[PBE+D3(BJ)] ordered InP0.25As0.25Sb0.5 (R3m) (remark: doubtful: it includes the strain energy of another functional's geometry): formation energy from the elements = -0.07 eV per atom
[GGA-PBEsol] 39R-CSi: formation energy from the elements = -0.27 eV per atom [experiment: CSi (β, F-43m): formation enthalpy -65 kJ/mol (298.15 K)]
[PBE+U] NaMn3F7 (Imma): formation energy from the elements = -2.92 eV per atom
[LDA] Al4IKO6 (P6/mmm): formation energy from the elements = -2.45 eV per atom